Calculated properties

Formula	Space group	System	Theory	Result
cubic Au1 Co3 N1	Pm$\bar{3}$m, no. 221	point defect Va$_\text{Co}^{0}$, 35-atom supercell, referenced to the pure elements	MACE-MPA-0 (machine-learned potential)	formation energy E$_{f}$ 0.57 eV
monoclinic Co1 Ta1	P2$_{1}$/m, no. 11	-	r²SCAN	unit-cell parameter a 3.014 Å; b-axis lattice constant 3.938 Å; c 4.976 Å; density ρ 14.15 g/cc; average distance from each atom to its closest neighbor 2.529 Å; average nearest-neighbor distance around Ta (CN = 7) 2.569 Å